{"formula": "polar orthorhombic (Pca21) ZrO2 with S on 1.56% of the anion sites", "case": "stress-free, Zr32O63S cell", "xc": "r²SCAN+rVV10", "effective coordination number (ECN) of Zr": 6.7, "d_mean(Zr), bond length [Å]": 2.151, "effective coordination number (ECN) of O": 3.4, "d_mean(O), bond length [Å]": 2.149, "effective coordination number (ECN) of S": 3.3, "d_mean(S), bond length [Å]": 2.453}
{"formula": "SrZrO₃ perovskite with 2 Sc on Zr sites and 1 oxygen vacancy per 8 f.u.", "case": "lowest arrangement found, stress-free, space group Pm", "xc": "r²SCAN+rVV10", "remark": "not checked against measurements", "ECN of Zr": 6, "maximum zirconium offset with respect to its site in the ideal structure [Å]": 0.04, "average bond length at the Sc sites [Å]": 2.035, "shortest bond distance involving scandium [Å]": 1.932, "ECN of Sc": 4.9, "maximum scandium offset with respect to its site in the ideal structure [Å]": 0.16}